harmonic transition-state theory on optB88-vdW//rev-vdW-DF2 gives the reaction Cu(CH3C(O)CHC(CH2)O)(P(CH3)3)* → Cu(P(CH3)3)* + CH3C(O)CHC(CH2)O* on Al/Cu-terminated θ-CuAl2(101) (remark: the same calculation in rev-vdW-DF2 missed its lab check on barriers; the saddle has no imaginary mode on a rigid slab; DFT didn't follow the whole path; an earlier saddle may be higher) a 200 °C forward rate constant, log10(k/s⁻¹) of 9.2, a 300 °C forward rate constant, log10(k/s⁻¹) of 9.9, a 400 °C forward rate constant, log10(k/s⁻¹) of 10.4 and a log10(k_rev/s⁻¹) at 300 °C, per site at unit coverages of 3.8.
harmonic transition-state theory on r2SCAN+rVV10//rev-vdW-DF2 gives the surface reaction Ir(acac)(CO)2* → Ir(CH3C(O)CC(CH3)O)(CO)2* + H* on the Ir(211) surface carrying 2.2 preadsorbed Si per square nanometre (1.82 nm² cell, acac: acetylacetonate) (remark: the same calculation in rev-vdW-DF2 missed its lab check on clean surfaces' barriers; may be too fast, as any rise to the separated fragments isn't counted) a 200 °C forward rate constant, log10(k/s⁻¹) of 8.6, a 300 °C forward rate constant, log10(k/s⁻¹) of 9.8, a 400 °C forward rate constant, log10(k/s⁻¹) of 10.6 and a log10 γ at 300 °C, γ = reaction probability per gas-surface collision of 0.0.
harmonic transition-state theory on r2SCAN+rVV10//rev-vdW-DF2 predicts that surface decomposition of AlH2F* to AlH2* + F* on the Al termination of Ni2Al3(10-11) (remark: the same calculation in rev-vdW-DF2 missed its lab check on barriers) has a 200 °C forward rate constant, log10(k/s⁻¹) of 9.0, a 300 °C forward rate constant, log10(k/s⁻¹) of 9.7, a 400 °C forward rate constant, log10(k/s⁻¹) of 10.2, a log10(k_rev/s⁻¹) at 300 °C, per site at unit coverages of 10.1 and a log10 γ at 300 °C, γ = reaction probability per gas-surface collision of 0.0.
harmonic transition-state theory on RPBE//rev-vdW-DF2 gives the elementary step *SiBrI → *SiBr + *I on tetragonal-phase MoSi2(110) with mixed Mo/Si termination (remark: no saddle, as the path falls straight to the products) a 200 °C forward rate constant, log10(k/s⁻¹) of 11.2, a 300 °C forward rate constant, log10(k/s⁻¹) of 11.4, a 400 °C forward rate constant, log10(k/s⁻¹) of 11.6 and a log10(k_rev/s⁻¹) at 300 °C, per site at unit coverages of 9.9.
harmonic transition-state theory on optB88-vdW//rev-vdW-DF2 predicts that the decomposition of chemisorbed or physisorbed COOH to surface-bound CO2 and H on Si/Ti-terminated Ti5Si3(0001) (remark: the same calculation in rev-vdW-DF2 missed its lab check on barriers; the program warned about an electronic state) has a 200 °C forward rate constant, log10(k/s⁻¹) of 6.3, a 300 °C forward rate constant, log10(k/s⁻¹) of 7.5, a 400 °C forward rate constant, log10(k/s⁻¹) of 8.3 and a log10(k_rev/s⁻¹) at 300 °C, per site at unit coverages of -7.6.
harmonic transition-state theory on rev-vdW-DF2 gives the reaction AlH3(N(CH3)3)* → AlH2(N(CH3)3)* + H* on Al/Ni-terminated NiAl(110) precovered with 3.2 PF3 per nm² (0.94 nm² surface supercell) (remark: this method missed its lab check on clean surfaces' barriers; may be too fast, as any rise to the separated fragments isn't counted) a 200 °C forward rate constant, log10(k/s⁻¹) of 13.0, a 300 °C forward rate constant, log10(k/s⁻¹) of 13.0, a 400 °C forward rate constant, log10(k/s⁻¹) of 13.0 and a log10 of the unblocked reaction probability per gas-surface encounter at 300 °C (no blocking by the layer) of 0.0.
harmonic transition-state theory on rev-vdW-DF2 predicts that the dissociation of adsorbed (CH3)2NNH2 into adsorbed CH3N(CH2)NH2 and H on Rh(111) with 1.9 preadsorbed Cp ligands per nm² (1.57 nm² surface supercell) (remark: this method missed its lab check on clean surfaces' barriers; may be too fast, as any rise to the separated fragments isn't counted) has a 200 °C forward rate constant, log10(k/s⁻¹) of 6.5, a 300 °C forward rate constant, log10(k/s⁻¹) of 7.5 and a 400 °C forward rate constant, log10(k/s⁻¹) of 8.3.
harmonic transition-state theory on optB88-vdW//rev-vdW-DF2 predicts that the reaction RuO(CH2CHCHCH2)* → Ru(CH2CHCHCH2)* + O* on Ru(10-15) precovered with 8.9 O per nm² (1.35 nm² cell) (remark: the same calculation in rev-vdW-DF2 missed its lab check on clean surfaces' barriers; the layer rearranges into a higher form than its reference, and a lower one may exist; the search may have missed a lower arrangement of the layer) has a 200 °C forward rate constant, log10(k/s⁻¹) of 0.1, a 300 °C forward rate constant, log10(k/s⁻¹) of 2.4, a 400 °C forward rate constant, log10(k/s⁻¹) of 4.0 and a log10(k_rev/s⁻¹) at 300 °C, per site at unit coverages of 0.8.
harmonic transition-state theory on optB88-vdW//rev-vdW-DF2 predicts that MoBr4(ads) → MoBr3(ads) + Br(ads) on Mo3Si(110) (Si termination, Si precoverage 8.9 nm⁻²) (1.35 nm² surface supercell) (remark: the same calculation in rev-vdW-DF2 missed its lab check on clean surfaces' barriers; an adsorbed state may be short-lived; the saddle has no imaginary mode on a rigid slab; may be too fast, as any rise to the separated fragments isn't counted) has a 200 °C forward rate constant, log10(k/s⁻¹) of 12.3, a 300 °C forward rate constant, log10(k/s⁻¹) of 12.3 and a 400 °C forward rate constant, log10(k/s⁻¹) of 12.3.
harmonic transition-state theory on optB88-vdW//rev-vdW-DF2 predicts that the reaction Hf(CH3O)(MeCp)(CH3)* → Hf(MeCp)(CH3)* + CH3O* on Si-terminated HfSi(210) (axes b < c < a) (remark: the same calculation in rev-vdW-DF2 missed its lab check on barriers) has a 200 °C forward rate constant, log10(k/s⁻¹) of -1.1, a 300 °C forward rate constant, log10(k/s⁻¹) of 1.3, a 400 °C forward rate constant, log10(k/s⁻¹) of 3.0 and a log10(k_rev/s⁻¹) at 300 °C, per site at unit coverages of 5.7.
harmonic transition-state theory on rev-vdW-DF2 gives the reaction Zr(CH3O)(MeCp)(CH3)* → Zr(MeCp)(CH3)* + CH3O* on Si-terminated ZrSi2(021) (axes c < a < b) (remark: this method missed its lab check on barriers) a 200 °C forward rate constant, log10(k/s⁻¹) of 5.2, a 300 °C forward rate constant, log10(k/s⁻¹) of 6.6, a 400 °C forward rate constant, log10(k/s⁻¹) of 7.6 and a log10(k_rev/s⁻¹) at 300 °C, per site at unit coverages of 4.1.
harmonic transition-state theory on optB88-vdW//rev-vdW-DF2 predicts that the reaction AlH(hfac)* → Al(hfac)* + H* on Cu(111) (hfac: hexafluoroacetylacetonate) (remark: the same calculation in rev-vdW-DF2 missed its lab check on barriers) has a 200 °C forward rate constant, log10(k/s⁻¹) of 11.2, a 300 °C forward rate constant, log10(k/s⁻¹) of 11.6, a 400 °C forward rate constant, log10(k/s⁻¹) of 11.9 and a log10(k_rev/s⁻¹) at 300 °C, per site at unit coverages of 11.4.